Relaxed structures from a DFT study of these cases:
- bis(1-dimethylamino-2-propoxo)nickel adsorbed on a full inhibitor layer of (dimethylamino)trimethylsilane (bound by SiMe3(NMe2) + H* → SiC3H9* + C2H7N; 2.8 per nm²) on amorphous SiO2 with 4.1 OH per nm²
- the reaction O-[C3H9Si]* + Ni(dmap)2 → O-Ni(dmap)* + [C3H9Si]dmap (Ni(dmap)2 = bis(1-dimethylamino-2-propoxo)nickel) at a full inhibitor layer of (dimethylamino)trimethylsilane (bound by SiMe3(NMe2) + H* → SiC3H9* + C2H7N; 2.8 per nm²) on amorphous SiO2 with 4.1 OH per nm²
- the reaction O-H* + Ni(dmap)2 → O-Ni(dmap)* + Hdmap (Ni(dmap)2 = bis(1-dimethylamino-2-propoxo)nickel) at a full inhibitor layer of (dimethylamino)trimethylsilane (bound by SiMe3(NMe2) + H* → SiC3H9* + C2H7N; 2.8 per nm²) on amorphous SiO2 with 4.1 OH per nm²
- bis(1-dimethylamino-2-propoxo)nickel adsorbed on a full inhibitor layer of (dimethylamino)trimethylsilane (bound by SiMe3(NMe2) + H* → SiC3H9* + C2H7N; 2.8 per nm²), less one molecule per cell, on amorphous SiO2 with 4.1 OH per nm²
- the reaction O-[C3H9Si]* + Ni(dmap)2 → O-Ni(dmap)* + [C3H9Si]dmap (Ni(dmap)2 = bis(1-dimethylamino-2-propoxo)nickel) at a full inhibitor layer of (dimethylamino)trimethylsilane (bound by SiMe3(NMe2) + H* → SiC3H9* + C2H7N; 2.8 per nm²), less one molecule per cell, on amorphous SiO2 with 4.1 OH per nm²
- the reaction O-H* + Ni(dmap)2 → O-Ni(dmap)* + Hdmap (Ni(dmap)2 = bis(1-dimethylamino-2-propoxo)nickel) at a full inhibitor layer of (dimethylamino)trimethylsilane (bound by SiMe3(NMe2) + H* → SiC3H9* + C2H7N; 2.8 per nm²), less one molecule per cell, on amorphous SiO2 with 4.1 OH per nm²

They can include metastable forms and reference structures, such as a clean host or a free molecule. Learned potentials proposed many of the starting structures, and made any amorphous part.

A slab (C22H68N2NiO62Si33), relaxed in r2SCAN+rVV10 with the first 34 atoms held:
188
Lattice="12.0481 0 0 -0.1842 12.0409 0 0 0 30" pbc="T T F"
H 6.495 8.504 6
H 1.397 2.37 6.221
H 5.891 4.253 6.189
H 11.44 11.547 6.236
O 0.269 11.591 6.618
O 0.771 2.226 6.933
O 8.161 3.645 7.092
H 10.633 4.226 7.212
Si 6.606 3.958 7.436
Si 6.571 8.685 7.449
Si 0.771 0.764 7.654
O 7.192 10.182 7.744
H 2.94 4.14 7.884
Si 9.444 3.98 8.027
O 5.941 2.668 8.148
O 7.549 7.546 8.092
O 5.076 8.57 8.086
O 2.237 0.405 8.21
O 6.488 5.182 8.481
O 9.145 0.083 8.704
O 11.695 0.874 8.784
O 9.067 5.368 8.81
O 3.884 10.753 8.875
O 9.703 2.679 8.951
Si 7.654 6.183 8.968
Si 7.948 10.878 9.001
Si 3.326 0.06 9.346
Si 10.2 1.178 9.301
Si 4.285 9.267 9.312
O 8.806 9.659 9.647
O 2.968 8.441 9.835
O 6.863 11.426 10.101
O 5.329 9.28 10.562
O 2.308 11.819 10.685
Si 2.996 4.317 9.328
O 2.956 5.907 9.5
O 4.467 1.174 9.668
Si 5.349 2.535 9.66
O 4.37 3.768 9.976
O 1.793 3.591 10.135
O 7.341 6.447 10.536
Si 2.803 7.038 10.618
O 6.529 2.695 10.777
O 10.331 1.099 10.908
Si 9.239 9.507 11.204
O 1.376 6.787 11.366
O 10.729 10.044 11.419
O 11.771 3.267 11.571
O 4.11 7.047 11.604
O 9.07 3.196 11.712
Si 1.34 3.336 11.671
O 9.026 8.002 11.733
Si 7.123 11.483 11.71
Si 10.473 2.376 11.91
Si 4.957 8.412 11.916
Si 7.619 2.503 11.957
Si 7.697 7.098 11.965
Si 2.02 0.336 12.117
O 7.847 0.909 12.061
O 8.262 10.428 12.09
O 2.042 1.964 12.214
O 0.305 11.948 12.298
O 6.409 7.981 12.506
O 1.773 4.58 12.64
Si 11.472 10.668 12.713
O 5.921 11.148 12.743
Si 1.166 6.092 12.848
O 3.972 9.267 12.867
O 8.022 6.038 13.134
O 0.404 9.48 13.174
O 2.744 11.654 13.247
O 10.697 1.875 13.421
O 7.2 2.927 13.474
O 11.792 5.914 13.612
O 1.881 7.227 13.777
O 10.408 11.276 13.796
Si 3.325 10.298 13.937
Si 1.09 8.551 14.335
Si 10.256 0.7 14.441
Si 5.902 11.333 14.375
H 6.992 8.226 14.459
O 6.074 0.88 14.631
O 8.688 0.993 14.73
Si 7.338 1.876 14.718
Si 8.226 6.369 14.729
H 3.84 7.209 14.817
H 1.221 2.55 14.935
H 4.298 2.963 14.923
O 2.245 9.549 14.87
O 4.504 10.758 14.933
O 9.778 6.374 15.143
Si 11.393 6.484 15.139
O 7.635 7.84 15.061
O 7.095 10.614 15.148
H 5.096 4.519 15.189
O 11.843 8.072 15.168
H 9.574 9.431 15.333
C 4.587 3.693 15.685
H 7.577 4.399 15.709
O 7.412 5.351 15.678
H 1.985 12.018 15.696
O 11.008 0.827 15.846
C 4.126 7.228 15.864
C 1.065 2.725 16.006
H 5.061 6.675 15.981
O 7.159 2.658 16.119
H 0.506 3.656 16.116
H 3.669 4.075 16.125
H 4.298 8.262 16.164
H 2.672 5.693 16.298
H 2.055 2.869 16.439
O -0.011 5.769 16.41
C 9.466 9.726 16.372
H 0.906 10.893 16.508
H 10.211 10.497 16.58
C 1.366 11.879 16.582
Si 0.303 1.202 16.724
H 9.782 4.505 16.66
Si 7.756 10.38 16.661
H 4.692 0.538 16.758
C 3.029 6.629 16.754
O 1.959 7.534 16.843
Si 5.686 2.855 16.918
H 9.707 8.852 16.969
H 8.859 0.61 17.228
H 6.442 8.339 17.248
H 2.038 11.869 17.443
C 4.822 1.309 17.517
H 8.838 7.213 17.526
C 6.558 9.344 17.648
H 5.579 9.835 17.633
H 10.945 3.688 17.677
C 9.942 4.108 17.658
C 7.958 11.953 17.659
H 3.818 1.636 17.81
H 9.216 3.313 17.844
Ni 0.56 6.901 17.795
H 7.211 0.439 17.85
H 1.734 4.533 17.948
H 4.543 5.622 17.88
H 11.762 9.683 17.898
C 3.718 6.32 18.092
H 2.141 9.506 18.052
H 6.647 4.723 18.256
H 5.28 0.865 18.402
H 4.184 7.245 18.449
C 11.838 1.28 18.523
C 6.24 3.734 18.457
C 8.666 6.829 18.53
H 7.625 6.501 18.566
H 8.355 11.634 18.631
H 10.89 1.788 18.691
H 3.146 3.734 18.691
H 6.876 9.274 18.692
C 2.348 4.481 18.847
H 11.741 0.26 18.906
H 7.034 3.107 18.873
Si 9.8 5.423 18.945
H 10.731 8.676 18.913
C 11.661 9.237 18.882
H 0.56 1.78 19.119
N 0.759 8.341 19.119
C 1.992 9.145 19.065
H 5.454 3.81 19.205
N 2.874 5.798 19.165
O 11.361 6.101 19.235
H 8.758 7.658 19.237
H 2.837 8.517 19.334
H 11.637 10.027 19.645
H 1.713 4.128 19.662
H 1.911 9.981 19.771
H 8.134 4.316 20.285
H 4.504 5.135 20.389
C 3.609 5.776 20.418
C 0.661 7.713 20.437
C 9.147 4.651 20.521
C 11.56 6.722 20.535
H 1.597 7.182 20.588
H 3.939 6.787 20.673
H 9.712 3.773 20.841
H 10.632 7.244 20.802
H 2.967 5.41 21.224
H 0.548 8.476 21.221
H 0.703 5.097 21.256
H 9.062 5.344 21.36
C 11.925 5.712 21.612
H 11.103 5.067 21.897
H 0.214 6.249 22.502

A slab (C14H47NNiO61Si32), relaxed in r2SCAN+rVV10 with the first 34 atoms held:
156
Lattice="12.0481 0 0 -0.1842 12.0409 0 0 0 30" pbc="T T F"
H 6.495 8.504 6
H 1.397 2.37 6.221
H 5.891 4.253 6.189
H 11.44 11.547 6.235
O 0.269 11.591 6.618
O 0.771 2.226 6.933
O 8.161 3.645 7.092
H 10.633 4.226 7.212
Si 6.606 3.958 7.436
Si 6.571 8.685 7.449
Si 0.771 0.764 7.654
O 7.192 10.182 7.744
H 2.94 4.14 7.884
Si 9.444 3.98 8.027
O 5.941 2.668 8.148
O 7.549 7.546 8.092
O 5.076 8.57 8.086
O 2.237 0.405 8.21
O 6.488 5.182 8.481
O 9.145 0.083 8.704
O 11.695 0.874 8.784
O 9.067 5.368 8.81
O 3.884 10.753 8.875
O 9.703 2.679 8.951
Si 7.654 6.183 8.968
Si 7.948 10.878 9.001
Si 3.326 0.06 9.346
Si 10.2 1.178 9.301
Si 4.285 9.267 9.312
O 8.806 9.659 9.647
O 2.968 8.441 9.835
O 6.863 11.426 10.101
O 5.329 9.28 10.562
O 2.308 11.819 10.685
Si 3.016 4.303 9.327
O 3.037 5.899 9.454
O 4.47 1.162 9.662
Si 5.357 2.516 9.658
O 4.378 3.744 9.989
O 1.804 3.609 10.15
O 7.302 6.444 10.523
Si 2.858 7.02 10.572
O 6.535 2.634 10.772
O 10.333 1.098 10.906
Si 9.217 9.475 11.207
O 1.414 6.772 11.265
O 11.741 3.276 11.543
O 10.701 10.01 11.475
O 4.14 7.036 11.582
O 9.039 3.189 11.733
Si 1.308 3.326 11.668
O 9.014 7.961 11.706
Si 7.119 11.471 11.717
Si 10.45 2.381 11.903
Si 4.973 8.404 11.917
Si 7.603 2.463 11.972
Si 7.679 7.075 11.953
Si 1.995 0.297 12.129
O 7.894 0.877 12.082
O 8.214 10.37 12.089
O 1.973 1.932 12.214
O 0.305 11.846 12.357
O 6.417 7.974 12.521
O 1.717 4.579 12.646
Si 1.174 6.124 12.741
Si 11.388 10.638 12.797
O 5.917 11.195 12.773
O 3.987 9.253 12.876
O 7.99 5.977 13.084
O 11.719 6.128 13.335
O 2.732 11.62 13.26
O 10.688 1.883 13.409
O 0.214 9.406 13.375
O 7.103 2.874 13.46
O 1.939 7.215 13.693
O 10.295 11.303 13.813
Si 3.348 10.281 13.952
Si 1.129 8.486 14.346
Si 5.925 11.313 14.414
Si 10.23 0.749 14.463
Si 8.337 6.228 14.667
H 6.759 7.799 14.744
O 6.105 0.837 14.786
O 8.694 1.127 14.848
Si 7.285 1.933 14.784
H 4.371 3.9 14.817
O 9.747 7.022 14.768
Si 11.268 6.487 14.892
O 2.27 9.499 14.887
O 4.517 10.736 14.953
O 7.115 10.52 15.143
H 1.95 2.297 15.183
H 5.36 5.312 15.218
H 0.569 3.394 15.345
O 7.149 7.131 15.319
O 0.116 7.801 15.401
O 8.576 4.899 15.513
C 4.744 4.516 15.64
H 7.919 4.214 15.717
O 11.124 0.814 15.781
C 1.232 2.719 15.893
O 11.486 5.275 15.888
O 7.036 2.855 16.086
H 3.885 4.976 16.136
H 9.378 8.748 16.265
H 10.005 10.395 16.346
H 1.604 11.573 16.498
H 1.828 3.29 16.624
Si 0.223 1.428 16.789
H 4.28 1.444 16.775
C 9.293 9.698 16.793
Si 7.566 10.359 16.75
Si 5.682 3.495 16.87
Ni 0.766 5.219 17.118
H 6.265 8.273 17.124
C 1.286 0.006 17.346
H 8.506 0.633 17.349
H 3.562 7.442 17.372
H 11.117 7.728 17.439
H 6.758 0.464 17.538
C 4.595 2.146 17.549
C 6.341 9.248 17.604
H 5.35 9.709 17.611
C 7.528 11.991 17.655
H 9.587 9.551 17.837
H 0.499 11.283 17.843
H 10.738 3.02 17.855
H 6.886 5.405 17.907
H 10.115 6.345 17.926
H 1.293 7.826 17.92
H 2.059 0.339 18.043
H 3.703 2.633 17.956
O 2.309 5.16 18.031
C 11.349 2.186 18.216
C 10.912 7.021 18.234
C 6.435 4.476 18.263
H 5.066 1.584 18.358
C 3.701 7.111 18.405
N 0.083 6.244 18.525
H 4.616 6.524 18.451
H 6.643 9.091 18.645
H 10.684 1.451 18.678
H 7.214 3.879 18.744
H 7.655 11.783 18.722
C 2.502 6.293 18.849
C 1.239 7.15 18.777
H -0.017 2.559 18.981
H 5.686 4.721 19.019
H 3.833 7.995 19.035
H 10.614 7.565 19.138
H 11.022 4.74 19.486
C 11.876 5.378 19.697
H 1.056 7.742 19.684
H 0.7 4.764 19.898
H 2.661 5.964 19.891
H 11.651 6.013 20.563

A slab (C14H47NNiO61Si32, net moment 2 μB), relaxed in r2SCAN+rVV10 with the first 34 atoms held:
156
Lattice="12.0481 0 0 -0.1842 12.0409 0 0 0 30" pbc="T T F"
H 6.495 8.504 6
H 1.397 2.37 6.221
H 5.891 4.253 6.189
H 11.44 11.547 6.235
O 0.269 11.591 6.618
O 0.771 2.226 6.933
O 8.161 3.645 7.092
H 10.633 4.226 7.212
Si 6.606 3.958 7.436
Si 6.571 8.685 7.449
Si 0.771 0.764 7.654
O 7.192 10.182 7.744
H 2.94 4.14 7.884
Si 9.444 3.98 8.027
O 5.941 2.668 8.148
O 7.549 7.546 8.092
O 5.076 8.57 8.086
O 2.237 0.405 8.21
O 6.488 5.182 8.481
O 9.145 0.083 8.704
O 11.695 0.874 8.784
O 9.067 5.368 8.81
O 3.884 10.753 8.875
O 9.703 2.679 8.951
Si 7.654 6.183 8.968
Si 7.948 10.878 9.001
Si 3.326 0.06 9.346
Si 10.2 1.178 9.301
Si 4.285 9.267 9.312
O 8.806 9.659 9.647
O 2.968 8.441 9.835
O 6.863 11.426 10.101
O 5.329 9.28 10.562
O 2.308 11.819 10.685
Si 3.015 4.303 9.325
O 3.053 5.9 9.441
O 4.472 1.16 9.661
Si 5.355 2.515 9.656
O 4.373 3.738 9.992
O 1.796 3.622 10.148
O 7.307 6.448 10.524
Si 2.866 7.016 10.562
O 6.54 2.636 10.759
O 10.331 1.1 10.908
O 1.417 6.767 11.242
Si 9.214 9.48 11.209
O 10.695 10.023 11.48
O 11.738 3.271 11.552
O 4.143 7.033 11.578
O 9.035 3.187 11.741
Si 1.305 3.329 11.667
O 9.016 7.967 11.711
Si 7.113 11.474 11.717
Si 10.446 2.378 11.912
Si 4.975 8.4 11.917
Si 7.596 2.465 11.968
Si 7.685 7.074 11.957
Si 1.994 0.298 12.128
O 7.888 0.88 12.082
O 8.205 10.37 12.089
O 1.976 1.933 12.201
O 0.305 11.849 12.37
O 6.414 7.959 12.529
O 1.709 4.585 12.643
Si 1.171 6.133 12.72
Si 11.375 10.65 12.807
O 5.907 11.2 12.768
O 3.986 9.248 12.874
O 8.01 5.968 13.075
O 11.708 6.157 13.293
O 2.735 11.619 13.256
O 10.679 1.882 13.421
O 7.065 2.882 13.443
O 0.185 9.415 13.4
O 1.932 7.229 13.67
O 10.276 11.317 13.816
Si 3.346 10.277 13.949
Si 1.118 8.486 14.347
Si 5.916 11.322 14.409
Si 10.19 0.757 14.471
H 4.22 3.676 14.708
Si 8.364 6.145 14.665
O 6.065 0.848 14.775
O 8.651 1.148 14.832
Si 7.241 1.949 14.773
O 9.756 6.965 14.805
H 6.69 7.604 14.793
H 5.251 5.103 14.885
Si 11.292 6.466 14.868
O 2.261 9.501 14.881
H 1.955 1.8 15.007
O 4.517 10.724 14.951
H 0.78 3.126 15.066
O 7.123 10.552 15.134
C 4.628 4.39 15.43
O 8.652 4.776 15.436
O 7.15 6.978 15.362
O 0.119 7.781 15.404
C 1.352 2.422 15.675
H 7.963 4.158 15.733
O 11.032 0.811 15.826
O 11.606 5.226 15.802
H 3.793 4.94 15.875
O 6.98 2.873 16.074
H 2.059 2.997 16.284
H 9.356 8.727 16.255
H 10.013 10.363 16.309
Si 0.222 1.398 16.739
Si 7.577 10.373 16.737
H 1.356 11.344 16.688
Si 5.588 3.539 16.77
C 9.293 9.685 16.771
H 4.283 1.423 16.872
H 6.313 8.27 17.121
Ni 0.714 5.161 17.189
H 8.538 0.635 17.341
H 3.321 7.804 17.338
H 6.79 0.484 17.542
H 5.338 9.695 17.508
C 0.933 11.98 17.47
C 4.583 2.198 17.581
H 10.896 3.242 17.634
H 6.671 5.607 17.617
H 10.906 7.573 17.589
C 6.339 9.262 17.57
C 7.556 12.001 17.651
H 9.594 9.544 17.813
O 2.352 5.381 17.891
H 3.679 2.656 17.993
H 1.038 7.878 17.986
H 1.941 0.264 18.111
C 11.489 2.434 18.079
C 6.253 4.7 18.061
H 0.257 11.365 18.071
H 10.002 6.208 18.264
H 4.511 6.927 18.303
C 3.545 7.427 18.339
H 5.121 1.725 18.406
C 10.779 6.946 18.467
H 7.038 4.204 18.639
H 6.585 9.146 18.63
H 10.818 1.834 18.699
H 0.201 2.868 18.734
H 7.688 11.788 18.716
H 5.458 4.989 18.751
N -0.005 6.261 18.758
C 2.456 6.467 18.782
C 1.118 7.216 18.853
H 3.624 8.279 19.019
H 10.475 7.574 19.314
H 2.711 6.076 19.782
H 1.035 7.825 19.765
H 11.088 4.765 19.876
C 11.917 5.463 19.984
H 0.785 4.9 20.155
H 11.728 6.117 20.845

A molecule (C8H21NOSi), relaxed in r2SCAN+rVV10:
32
C8H21NOSi
Si -0.634 -1.519 0.13
C -1.589 -2.824 1.064
H -2.662 -2.622 1.026
H -1.422 -3.819 0.645
H -1.296 -2.849 2.116
C 1.192 -1.889 0.291
H 1.374 -2.93 0.012
H 1.545 -1.764 1.318
H 1.796 -1.259 -0.362
C -1.154 -1.579 -1.662
H -0.56 -0.897 -2.27
H -2.207 -1.306 -1.769
H -1.035 -2.589 -2.062
O -1.102 -0.109 0.844
C -0.516 1.126 1.193
C -0.248 1.162 2.689
C 0.761 1.442 0.421
N 0.66 1.19 -1.004
C -0.4 1.955 -1.633
C 1.932 1.433 -1.656
H -1.262 1.896 0.96
H 0.48 0.394 2.959
H 0.144 2.134 2.994
H -1.169 0.97 3.238
H 1.58 0.828 0.81
H 1.021 2.499 0.632
H -1.369 1.658 -1.232
H -0.404 1.75 -2.705
H -0.277 3.045 -1.494
H 2.709 0.823 -1.191
H 1.865 1.16 -2.71
H 2.247 2.49 -1.594

A slab (C19H60N2NiO62Si32), relaxed in r2SCAN+rVV10 with the first 34 atoms held:
176
Lattice="12.0481 0 0 -0.1842 12.0409 0 0 0 30" pbc="T T F"
H 6.495 8.504 6
H 1.397 2.37 6.221
H 5.891 4.253 6.189
H 11.44 11.547 6.236
O 0.269 11.591 6.618
O 0.771 2.226 6.933
O 8.161 3.645 7.092
H 10.633 4.226 7.212
Si 6.606 3.958 7.436
Si 6.571 8.685 7.449
Si 0.771 0.764 7.654
O 7.192 10.182 7.744
H 2.94 4.14 7.884
Si 9.444 3.98 8.027
O 5.941 2.668 8.148
O 7.549 7.546 8.092
O 5.076 8.57 8.086
O 2.237 0.405 8.21
O 6.488 5.182 8.481
O 9.145 0.083 8.704
O 11.695 0.874 8.784
O 9.067 5.368 8.81
O 3.884 10.753 8.875
O 9.703 2.679 8.951
Si 7.654 6.183 8.968
Si 7.948 10.878 9.001
Si 3.326 0.06 9.346
Si 10.2 1.178 9.301
Si 4.285 9.267 9.312
O 8.806 9.659 9.647
O 2.968 8.441 9.835
O 6.863 11.426 10.101
O 5.329 9.28 10.562
O 2.308 11.819 10.685
Si 3.015 4.302 9.325
O 3.051 5.899 9.444
O 4.472 1.16 9.661
Si 5.355 2.515 9.655
O 4.372 3.738 9.993
O 1.795 3.621 10.146
O 7.292 6.454 10.516
Si 2.865 7.017 10.562
O 6.542 2.638 10.756
O 10.335 1.101 10.908
O 1.414 6.765 11.243
Si 9.21 9.483 11.214
O 10.685 10.028 11.509
O 11.738 3.274 11.552
O 4.139 7.035 11.582
O 9.037 3.19 11.744
Si 1.306 3.324 11.665
O 9.01 7.964 11.706
Si 7.11 11.477 11.721
Si 10.447 2.378 11.914
Si 7.675 7.078 11.943
Si 4.974 8.403 11.918
Si 7.597 2.465 11.965
Si 1.996 0.295 12.129
O 7.896 0.882 12.071
O 8.197 10.368 12.094
O 1.976 1.93 12.197
O 0.309 11.842 12.375
O 6.412 7.96 12.53
O 1.716 4.58 12.64
Si 1.182 6.126 12.721
Si 11.375 10.654 12.833
O 5.913 11.219 12.787
O 3.993 9.253 12.877
O 7.991 5.948 13.044
O 11.721 6.134 13.31
O 2.741 11.618 13.253
O 10.68 1.89 13.425
O 7.058 2.879 13.437
O 0.18 9.406 13.415
O 1.942 7.223 13.666
O 10.307 11.335 13.863
Si 3.355 10.283 13.954
Si 1.132 8.481 14.345
Si 5.926 11.326 14.434
Si 10.197 0.782 14.499
Si 8.351 6.15 14.621
H 4.238 3.554 14.693
O 9.712 7.029 14.718
O 6.069 0.856 14.807
O 8.646 1.153 14.821
Si 7.242 1.956 14.776
H 5.198 5.034 14.817
Si 11.241 6.529 14.837
H 6.641 7.553 14.833
H 1.897 1.724 14.9
O 2.271 9.494 14.877
O 4.518 10.733 14.96
H 0.868 3.147 15.154
O 7.121 10.541 15.152
C 4.606 4.314 15.387
O 8.728 4.779 15.382
O 7.111 6.893 15.354
O 0.134 7.749 15.393
C 1.412 2.344 15.657
H 8.05 4.154 15.715
H 3.734 4.843 15.782
O 11.396 5.277 15.847
O 10.989 0.923 15.873
H 10.568 4.772 15.909
O 7.018 2.923 16.058
H 9.452 8.864 16.095
H 2.203 2.81 16.248
H 1.192 11.228 16.446
H 10.026 10.491 16.457
Si 0.277 1.356 16.749
Si 5.612 3.565 16.761
C 9.329 9.711 16.771
Si 7.588 10.333 16.762
H 4.386 1.408 16.951
H 6.377 8.182 17.153
C 0.893 11.821 17.316
H 8.459 0.618 17.393
H 6.706 0.412 17.504
H 6.775 5.627 17.5
H 5.362 9.587 17.527
C 4.673 2.214 17.63
H 1.431 8.906 17.581
C 6.376 9.183 17.584
C 7.482 11.962 17.669
H 11.356 3.373 17.789
H 11.712 7.522 17.751
H 9.617 9.388 17.779
H 9.321 7 17.921
H 2.431 7.464 17.899
H 0.226 11.198 17.922
H 1.79 11.992 17.917
C 6.215 4.824 17.981
H 3.756 2.634 18.056
C 11.72 2.412 18.162
C 1.939 8.334 18.354
H 5.245 1.786 18.455
H 5.369 5.28 18.501
H 0.284 6.04 18.511
H 6.639 9.087 18.642
H 10.908 1.932 18.712
H 6.857 4.36 18.734
H 9.656 5.426 18.674
C -0.101 7.051 18.705
H 7.558 11.767 18.743
H 2.667 8.972 18.849
H 0.477 2.623 18.872
C 9.504 6.492 18.871
H 10.229 11.53 19.235
N 0.948 7.889 19.35
H 8.615 6.605 19.493
C 10.707 7.103 19.577
O 10.48 8.449 19.881
H 2.185 6.296 19.994
H 0.276 0.354 20.102
H 2.692 0.686 20.144
Ni 0.006 9.353 20.155
H 9.25 10.387 20.168
C 9.931 11.232 20.24
C 1.642 7.149 20.42
H 10.888 6.514 20.5
O 1.582 10.237 20.47
H 9.63 0.038 20.743
H 2.336 7.83 20.91
N 11.121 10.808 20.993
H 0.916 6.787 21.146
C 0.063 11.916 21.083
C 2.724 0.284 21.159
H 3.508 11.843 21.3
C 1.427 11.304 21.351
H 11.97 0.613 21.831
H 2.642 1.11 21.871
H 10.034 9.507 22.213
C 10.704 10.356 22.335
H 1.464 10.964 22.407
H 11.578 10.046 22.905
H 10.194 11.17 22.865

A slab (C19H60N2NiO62Si32), relaxed in r2SCAN+rVV10 with the first 34 atoms held:
176
Lattice="12.0481 0 0 -0.1842 12.0409 0 0 0 30" pbc="T T F"
H 6.495 8.504 6
H 1.397 2.37 6.221
H 5.891 4.253 6.189
H 11.44 11.547 6.236
O 0.269 11.591 6.618
O 0.771 2.226 6.933
O 8.161 3.645 7.092
H 10.633 4.226 7.212
Si 6.606 3.958 7.436
Si 6.571 8.685 7.449
Si 0.771 0.764 7.654
O 7.192 10.182 7.744
H 2.94 4.14 7.884
Si 9.444 3.98 8.027
O 5.941 2.668 8.148
O 7.549 7.546 8.092
O 5.076 8.57 8.086
O 2.237 0.405 8.21
O 6.488 5.182 8.481
O 9.145 0.083 8.704
O 11.695 0.874 8.784
O 9.067 5.368 8.81
O 3.884 10.753 8.875
O 9.703 2.679 8.951
Si 7.654 6.183 8.968
Si 7.948 10.878 9.001
Si 3.326 0.06 9.346
Si 10.2 1.178 9.301
Si 4.285 9.267 9.312
O 8.806 9.659 9.647
O 2.968 8.441 9.835
O 6.863 11.426 10.101
O 5.329 9.28 10.562
O 2.308 11.819 10.685
Si 3.007 4.303 9.326
O 3.031 5.899 9.45
O 4.471 1.161 9.661
Si 5.352 2.518 9.654
O 4.367 3.74 9.99
O 1.787 3.616 10.142
O 7.304 6.463 10.516
Si 2.854 7.018 10.57
O 6.542 2.643 10.75
O 10.326 1.104 10.911
Si 9.208 9.497 11.217
O 1.408 6.772 11.262
O 10.673 10.069 11.511
O 11.742 3.256 11.564
O 4.141 7.029 11.577
Si 1.31 3.322 11.666
O 9.022 7.979 11.712
Si 7.101 11.48 11.718
O 9.033 3.186 11.758
Si 10.444 2.373 11.929
Si 7.693 7.082 11.945
Si 4.98 8.393 11.913
Si 7.589 2.468 11.966
Si 1.999 0.302 12.125
O 7.883 0.883 12.077
O 8.187 10.372 12.099
O 2.005 1.936 12.192
O 0.297 11.891 12.364
O 6.417 7.951 12.53
O 1.72 4.577 12.637
Si 1.164 6.115 12.734
Si 11.379 10.691 12.827
O 5.89 11.217 12.765
O 3.997 9.242 12.871
O 8.029 5.952 13.033
O 2.725 11.599 13.247
O 11.708 6.106 13.331
O 10.672 1.892 13.445
O 7.024 2.878 13.429
O 0.218 9.452 13.372
O 1.915 7.21 13.69
Si 3.343 10.264 13.944
O 10.33 11.359 13.893
Si 1.108 8.492 14.331
Si 5.898 11.322 14.407
Si 10.178 0.805 14.532
H 1.565 1.505 14.641
H 4.188 3.37 14.624
Si 8.367 6.069 14.625
O 6.041 0.846 14.788
O 8.616 1.164 14.825
Si 7.207 1.956 14.765
H 4.949 4.955 14.813
O 9.734 6.916 14.825
H 6.649 7.467 14.802
Si 11.287 6.474 14.89
O 2.281 9.463 14.87
O 4.502 10.725 14.953
O 7.101 10.538 15.119
C 4.439 4.15 15.348
O 8.675 4.662 15.317
O 7.119 6.828 15.35
O 0.061 7.829 15.363
H 1.133 2.933 15.573
C 1.5 1.904 15.653
H 7.974 4.11 15.705
H 3.496 4.549 15.733
O 11.677 5.247 15.828
O 10.912 0.949 15.947
H 9.877 10.158 15.905
H 2.512 1.927 16.058
O 6.922 2.893 16.059
H 0.313 10.567 16.068
H 9.311 8.579 16.401
Si 0.339 0.913 16.71
Si 5.501 3.505 16.729
C 9.29 9.636 16.662
Si 7.573 10.32 16.713
H 11.553 5.226 16.848
H 1.505 6.339 16.797
C 0.63 11.166 16.921
H 1.708 11.034 17.038
H 4.53 1.25 17.062
H 6.338 8.193 17.121
H 9.887 3.22 17.191
H 8.559 0.567 17.33
H 3.13 6.835 17.346
H 6.857 5.455 17.45
C 6.338 9.197 17.548
H 5.328 9.61 17.468
H 6.812 0.424 17.566
C 2.055 6.874 17.565
H 1.727 7.912 17.579
H 9.796 9.776 17.619
C 7.577 11.935 17.648
C 4.681 2.133 17.687
H 9.433 5.631 17.723
H 0.141 10.746 17.805
C 6.039 4.873 17.879
H 1.634 4.35 17.964
H 3.704 2.448 18.063
H 8.41 3.468 18.119
H 5.22 5.575 18.053
C 9.497 3.542 18.157
O 11.339 5.114 18.347
C 0.232 1.654 18.411
H 0.029 2.726 18.413
C 9.932 4.966 18.45
H 5.289 1.843 18.547
H 9.527 7.647 18.492
H 3.243 4.731 18.642
H 6.577 9.111 18.612
H 7.732 11.712 18.709
H 6.357 4.483 18.849
C 2.162 4.817 18.793
H 1.194 1.483 18.906
H 9.863 2.865 18.929
N 1.785 6.239 18.873
H 11.516 1.155 19.013
Ni -0.046 6.468 19.448
H 1.954 8.917 19.473
H 3.612 7.068 19.592
C 9.568 7.789 19.568
H 1.881 4.316 19.718
H 10.151 8.682 19.79
C 9.546 5.369 19.854
C 2.58 6.918 19.938
H 8.461 5.479 19.989
H 8.547 7.896 19.958
N 10.234 6.637 20.199
C 1.849 8.193 20.304
H 9.913 4.608 20.547
O 0.511 7.842 20.502
H 2.583 6.26 20.811
H 3.458 9.147 21.411
C 2.42 8.836 21.557
C 10.238 6.827 21.66
H 1.83 9.716 21.815
H 10.772 7.744 21.891
H 9.206 6.873 22.028
H 10.756 5.991 22.127
H 2.371 8.135 22.393
